Task: estimate the HSE06-D3(BJ)//r2SCAN+rVV10 result for a neutral Mg atom on In's site in clean InN(0001)-(2×2) surface with In adatoms (1.30 nm² cell) (remark: r2SCAN+rVV10 missed its lab check; includes a rearrangement of the surface; the polar slab has an unscreened field).
Answer: segregation energy from the fifth atomic layer to the top atomic layer (a site that bears an adatom) (negative if favourable) -0.62 eV

Q: What does RPBE//r2SCAN+rVV10 give for a neutral Mg atom on Ga's site in GaN(0001)-(2×2):H with N adatoms (1.05 nm² cell) (remark: r2SCAN+rVV10 missed its lab check; the dopant has lost some of that site's bonds; the polar slab has an unscreened field)?
A: The segregation energy from the fifth atomic layer to the top atomic layer (a site that bears an adatom) (negative if favourable) is -0.31 eV.